Calculated properties

## triclinic C₃Sc₂W₂ (space group No. 2), Ta_{W}, 1 in 10
HSE12s results
near-Fermi-level density of states (DOS, window half-width ≈ 0.4 eV): 0.251 states/eV per atom

## orthorhombic Cd₂Ge₄Mn₃Re₃ (space group No. 65)
DFT-PBEsol results
remark: doubtful: the cell and its end members may not have kept one structure
mixing energy relative to Mn₃CdGe₂ and Re₃CdGe₂ in the P6/mmm structure: -5.166 meV atom⁻¹